DFT results

F on O's site in a stack of monoclinic HfO2(001) between TaC(001) electrodes, 8.9 Å from the electrode's outer plane at interface 1, in the monoclinic HfO2, at a site bonded to 3 Hf, 7.5×10¹³ per cm² by r²SCAN (remark: one site in one model) → charge state at the electrode Fermi level 1 e, Bader electron transfer from the defect to the electrode 0.33, fluorine Bader charge -0.81 e, shortest bond distance from the F atom, to a neighboring Hf 2.16 Å
gaseous SO2Br2, name: dibromodioxosulfur by binary-encounter-Bethe (BEB) theory on Hartree-Fock orbitals with an ωB97M-V threshold (remark: not checked against measurements) → maximum total electron-impact ionization cross section 11.5 Å², E(σ_max) for electron-impact ionization 79 eV
hydrogenated amorphous silicon nitride (SiN:H) with 20% H (modelled as Si44N62H26), reaction Si-H + H2 → Si-H + H2 of one molecule with one Si-H bond, at one 1.47 Å bond picked for a low product, with the attacked Si bonded to 1 H and 3 N, and the leaving H to 1 Si by PBE0-D3(BJ) on r²SCAN+rVV10 geometries (remark: the glass is a bond-switching model) → calculated E_LUMO − E_HOMO at Γ for the starting cell without the molecule 5.73 eV, calculated Γ-point band gap of the supercell in the pre-reaction complex 5.87 eV, calculated supercell bandgap at the Γ point in the transition state 5.62 eV, calculated zone-center band gap of the reacted supercell 5.73 eV
5-atom Mo nucleus on a Rh(111) substrate, lowest form found, unreacted with the surface by GGA-PBEsol (remark: the same calculation in r2SCAN+rVV10 missed its lab check; rests on an intact structure that is metastable against reacting with the surface) → energy to remove one atom from the cluster as an isolated adatom 0.62 eV
solid Zn4(C4H10NO)3(OMe)(Me)4 (C4H10NO has SMILES CCN([O-])CC), molecular crystal, space group R3, 1 formula unit per primitive cell by rev-vdW-DF2 → density ρ 1.576 g cm⁻³, lattice constant a 11.337 Å, lattice constant c 17.528 Å, Γ-point frequency of the lowest optical branch 32 1/cm
the gas-phase reaction MoCl5(NMe2) → MoCl5 + NMe2 by PBE0-D3(BJ) (remark: not checked against measurements) → bond dissociation enthalpy, ΔH_298 130.5 kJ mol⁻¹, reaction entropy change at 298 K, 1 bar 186 J/(mol K)
O vacancy close to the Si(001)/SiO₂ interface, 0.6 Å into the amorphous SiO2 from interface 2, at a site bonded to 2 Si by HSE (remark: one site in one model; one charge is only metastable; this method missed its lab check) → vertical charge transition level above the Si VBM (charge +2 → +1) 0.36 eV, structural relaxation energy after vertical charging, q = +2 to q = +1 0.59 eV, mass-weighted displacement ΔQ between charge states +2 and +1 3.8 amu^½ Å
lone Co atom on free-standing graphene with a six-atom hole made by deleting a single ring by rev-vdW-DF2 on r²SCAN+rVV10 geometries (remark: the same calculation in r2SCAN+rVV10 missed its lab check) → depth of the deepest binding site below the free-atom energy (positive if bound) 6.72 eV, energy relative to an adatom on the pristine sheet at its deepest site -5.94 eV
Hf_Al defect 4.1 Å beneath the Al/Co-terminated (110) surface of CoAl by rev-vdW-DF2 (remark: this method missed its lab check on pure metals) → substitution energy E_sub (Hf on the Al site, elemental solid reference states) 0.51 eV
(011̄2) GaF₃ at the fivefold site, reaction Ga* + 3 F* + HCOOH(g) → Ga vacancy + GaF2(HCOO)(g) + HF(g) at a top Ga atom (originally bonded to 5 F), 2.01 nm² cell by RPBE//r²SCAN+rVV10 (remark: r2SCAN+rVV10 missed its lab check on which materials etch) → energy of the overall reaction per atom removed 2.02 eV
HfO2 on GaN(0001), Ga atom (bonded to 4 N at 1.93 to 2.02 Å; 1.6 Å into the GaN from the interface at the N face (000-1) of GaN) in a stack by HSE (remark: one small model of the interface) → ground-state Ga partial charge from intrinsic atomic orbitals 0.82 e
otherwise clean Si(001)-2×1, reaction BH2* → BH* + H* (decomposition of an adsorbed fragment; the group's H moves to a surface Si atom that is three or more bonds from its site, and its B atom bonds to a surface Si atom that is two bonds from its site) at neighbouring atoms of two dimers in one row (Si-BH2 and Si-H), 2.36 nm² cell by transition-state theory on HSE06-D3(BJ)//r²SCAN+rVV10 (remark: r2SCAN+rVV10 missed its lab check on barriers; a state with two lone dangling bonds may have a lower, spin-polarized form; the reference surface isn't in its lowest form; the surface rearranged as it relaxed) → log10 of k in 1/s for the activated step at a temperature of 400 °C 2.8, log10 of k in 1/s for the activated step at a temperature of 600 °C 5.2, log10 of k in 1/s for the activated step at a temperature of 800 °C 6.7, log10 of k in 1/s for the activated step at a temperature of 1000 °C 7.7
cubic Laves phase SrPd₂ (Fd3̄m), r2SCAN structure by r²SCAN+SOC → ballistic conductance per unit area across the (001) plane 0.235 ×10¹⁵ S/m², ballistic conductance per unit area across the (110) plane 0.234 ×10¹⁵ S/m², ballistic conductance per unit area across the (111) plane 0.242 ×10¹⁵ S/m²
thermal ALD of RhAl on Al/Rh-terminated RhAl(110) from [RhCl(PF3)2]2, then Al(N(CH3)2)3, then H2, doses: 10 Pa for 2 s then 100 Pa for 10 s then 100 Pa for 10 s, with 5 s purges by a mean-field microkinetic model on RPBE//rev-vdW-DF2 (worse than guessing on published processes) (remark: this model missed its lab check; growth from the precursor alone may be false; self-limited growth, off the film's composition, with solid C favoured) → net Al growth per cycle at 200 °C 0.00 atoms/nm², net Rh growth per cycle at 200 °C 3.7 atoms/nm²
fluorinated monoclinic HfO2(-111), with 18.3 F per nm², one impact of a neutral 5 eV Cl atom, incident along the normal, on a line that passes 1.14 Å from F 1.0 Å above the top and 1.30 Å from Hf 0.5 Å below the top, slab at 0 K by r²SCAN molecular dynamics (remark: not checked against measurements; one trajectory, not a mean) → angle between the outgoing direction of the reflected Cl and the surface normal 23 °, scattering angle of reflected Cl relative to the incident direction 157 °
reaction SiCl* + H* → HCl* + Si* on Co(0001) by RPBE//rev-vdW-DF2 (remark: not checked against measurements) → reaction energy E_rxn, non-interacting separate adsorbates 1.88 eV
bare W(110) surface, RuO4 adsorbed, 1.13 nm² cell by transition-state theory on optB88-vdW//r²SCAN+rVV10 (remark: not checked against measurements; a lower, reacted state exists) → activation energy for molecular desorption from the Arrhenius equation at 250 °C 8.65 eV, base-10 logarithm of the rate constant for desorption of the intact molecule in s⁻¹ at 150 °C -85.2, base-10 logarithm of the rate constant for desorption of the intact molecule in s⁻¹ at 250 °C -65.5, base-10 logarithm of the rate constant for desorption of the intact molecule in s⁻¹ at 350 °C -52.1, base-10 logarithm of the rate constant for desorption of the intact molecule in s⁻¹ at 450 °C -42.5
native copper oxide modeled as Cu₂O(100) with 5.6 bridging OH nm⁻², reaction Mo(MeCp)(CO)2(NO) → C8H6MoNO3* + H* (by C-H scission; Mo(MeCp)(CO)2(NO) = dicarbonyl(methylcyclopentadienyl)(nitrosyl)molybdenum), 1.43 nm² cell, gas at 10 Pa by transition-state theory on r²SCAN+rVV10 (remark: this method missed its lab check on sticking probabilities; a lower path may exist; with estimated vibrations) → base-10 logarithm of the Arrhenius A factor for reaction from the adsorbed precursor state in s⁻¹ at 250 °C 12.3, log10 of the rate constant from the adsorbed state in s⁻¹ at 250 °C -2.2
atomic Cl adsorbed on Si-terminated tetragonal WSi2(112) precovered with 14.5 Si per nm², 1.24 nm² cell by RPBE//rev-vdW-DF2 (remark: the same calculation in rev-vdW-DF2 missed its lab check on clean surfaces; the surface itself rearranges; the search may have missed a lower arrangement of the layer) → adsorption energy (negative values indicate binding) -3.50 eV, change in adsorbate binding energy from the clean surface (positive = weakened, negative = strengthened) -0.01 eV
outward migration of hydrogen at the Mo(321) stepped surface, the most weakly bound atom of an adsorbed layer of 14.4 H atoms/nm² (8 per cell), with the others left on the surface, from its most stable site 2.15 to 4.3 Å deep to that up to 2.15 Å deep by r²SCAN+rVV10 on rescaled rev-vdW-DF2 geometries (remark: not checked against measurements) → overall energy barrier without zero-point correction 0.28 eV
4H-SiC (P63mc), interstitial Si, net spin 1 μB at charge +1 and 0 μB at charge 0 by HISS + one-dimensional multiphonon theory with HSE06 coupling (remark: a lower state was found; one charge is never the lowest (negative U); other routes probably dominate; such values missed their lab check badly, and real capture can be far faster) → direct NMP electron capture cross section, 300 K, charge state +1 8.3e-19 cm²
amorphous oxide with a metal composition of In:Ga:Zn = 2:1:1, In atom (bonded to 5 O at 2.07 to 2.24 Å), defect-free, quenched sample 6 by r²SCAN with semicore states (remark: such values missed their lab check, which had only other elements; a learned potential made the glass) → ¹¹⁵In C_Q 181 MHz
CoSi2 (Fm-3m), fluorite-type structure, in uniaxial strain normal to (100), lateral lattice held by RPBE (remark: past the first instability in r2SCAN) → true tensile stress at 45% strain 31.5 GPa, true tensile stress at 48% strain 31.6 GPa, true tensile stress at 51% strain 31.6 GPa, true tensile stress at 54% strain 31.4 GPa, true tensile stress at 57% strain 31.1 GPa, true tensile stress at 60% strain 30.7 GPa
2H-WS₂, Se_S defect, 2H polytype, at the measured lattice, charge 0, atom: W with 5 S at 2.40 Å and 1 Se at 2.52 Å, 2.5 Å from the defect by PBEsol ΔSCF on r²SCAN geometries (remark: such values missed their lab check, which had only other elements) → W 4f BE shift vs. pristine crystal -0.06 eV
surface reaction SiH₃_ads → SiH₂_ads + H_ads on single-crystal Cu(111) by optB88-vdW//rev-vdW-DF2 (remark: the same calculation in rev-vdW-DF2 missed its lab check) → activation energy (Ea) relative to the adsorbed reactant state 0.48 eV
gas-phase reaction H2 → 2 H by ωB97M-V//PBE0-D3(BJ) (remark: not checked against measurements) → ΔHr(T = 298 K) 431.7 kJ mol⁻¹
adlayer of tmeda on Ni(111), 0.85 nm² cell, tmeda: tetramethylethylenediamine by optB88-vdW//rev-vdW-DF2 (remark: not checked against measurements) → average binding energy per adsorbate at 1.2 per nm², with negative meaning bound -1.74 eV, average binding energy per adsorbate at 2.4 per nm², with negative meaning bound -1.29 eV
Ni(iPr-amd)2 adsorbed on Si-terminated NiSi2(111), iPr-amd: N,N'-diisopropylacetamidinate by optB88-vdW//rev-vdW-DF2 (remark: the same calculation in rev-vdW-DF2 missed its lab check) → adsorption energy (negative values indicate binding) -3.40 eV, formation energy ΔEf with respect to solid nickel and gaseous CH₄, NH₃ and H₂ 11.28 eV
α-quartz SiO₂ (P3₂21), Agᵢ defect, charge 0, spin 1/2, about C2 symmetry, nucleus: Ag with 4 O at 2.36 to 2.58 Å and 1 Si at 2.46 Å, part of the defect and with the most spin by r²SCAN on HSE06 geometries (remark: transition-metal guests' couplings missed their lab check; this charge is never the stable one; the orbital term is left out, and may be large) → axial component b of the ¹⁰⁷Ag hyperfine tensor (A∥ = A_iso + 2b) -6.72 MHz
ordered Hf₀.₅Zr₀.₅O₂ (Pc), Fe_Hf defect, polar orthorhombic phase, Hf and Zr in alternate (001) planes, charge +2, spin 2, about C1 symmetry, nucleus: Zr with 7 O at 2.01 to 2.35 Å, 3.28 Å from the atom with the most spin by PBEsol on HSE06 geometries (remark: a lower, rearranged state exists; the ground state is unsure) → net spin within the atom's Voronoi cell 0.008 electrons
amorphous oxide with a metal composition of In:Ga:Zn = 2:1:3, Ga atom (neighbours O at 1.83, 1.84, 1.86 and 1.87 Å; nearest metal Zn at 2.84 Å), defect-free, quenched sample 2 by HSE06 ΔSCF on r²SCAN geometries (remark: not checked against measurements; a learned potential made the glass) → Ga 2p core-level binding energy shift relative to the Ga average in the defect-free film 0.18 eV
tetragonal (P4mm) BaTiO₃(001) sandwiched between RuO₂-terminated SrRuO₃(001) electrodes under short-circuit conditions, 17 cation planes thick, ending in BaO, cubic perovskite SrRuO3 strained to fit the film, abrupt single-domain model, with Pb in place of all the outermost cations at its top interface, polarized toward the top interface by r²SCAN+rVV10 (remark: not checked against measurements) → zero-field out-of-plane polarisation of the structure at the centre of the film 22.4 μC/cm2, out-of-plane strain at the film centre with respect to bulk constrained to the same in-plane lattice -1.0 %, bulk ⟨Δz⟩ (mean out-of-plane polar cation–anion offset) 0.14 Å